Computed values

monoclinic V7AuAg8F48 (C2/m, no. 12) by DFT (r2SCAN) → density 4.04 g/cm³, energy above competing phases 14 meV/atom, cohesive energy 3.96 eV/atom
monoclinic CoFeMn (P21/m, no. 11), (013) face by DFT (r2SCAN) → work function 4.53 eV
trigonal Th2LaCsO6 (P-3m1, no. 164) by hybrid DFT (HSE06) → magnetic moment 0.00 μB/atom
monoclinic Ga2AgNaO4 (Pc, no. 7), point defect Zn_Ga by r2SCAN, against HSE06's band edges → defect's acceptor level, above the valence-band top 1.28 eV, defect's deepest level, from the nearer band edge 1.28 eV
tetragonal GaZr2O8As (I-4, no. 82) by DFT (r2SCAN) → mean surface energy of the equilibrium shape 1.26 J/m², share of the equilibrium shape on its main form of face 68 %, flatness of the equilibrium shape 1, elongation of the equilibrium shape 1.03, sphericity of the equilibrium shape 0.93, formation energy of a 5 nm particle -2.593 eV per atom
hexagonal CdNb2Ti4B10S2 (P-6m2, no. 187) by DFT (r2SCAN) → density 5.27 g/cm³, energy above competing phases 34 meV/atom, cohesive energy 6.31 eV/atom, states at Fermi level 0.19 per eV per atom
trigonal Sc3Ag4LuS8 (P3m1, no. 156), (02-21) face by DFT (r2SCAN) → surface energy 0.44 J/m2
tetragonal Al4MgSiAs6 (I-42d, no. 122), (110) face by DFT (r2SCAN) → ionization potential 5.48 eV